Simulation summary

compound & case & functional & remark & result \\
\hline
Si3N4 on GaN(1-100) & mean line of the regular Si atoms inside the amorphous Si3N4 in a stack & HSE06 ΔSCF & one small model of the interface & core-level Si 2p binding energy (from the valence band maximum of GaN, calibrated to one measured line) 99.56 eV \\
TiN(001)/amorphous SiO$_{2}$/TiN(001) with an excess of 1.7 O atoms nm⁻² & Si atom (bonded to 4 O at 1.60 to 1.68 Å; 3.3 Å into the amorphous SiO2 from the electrode's outer plane) in a stack & PBEsol ΔSCF on r2SCAN geometries & atoms' shifts narrowly missed their lab check; one small model of the interface; the oxide's binding energies are probably too high & core-level Si 2p binding energy (from the Fermi level, calibrated to one measured line) 103.73 eV \\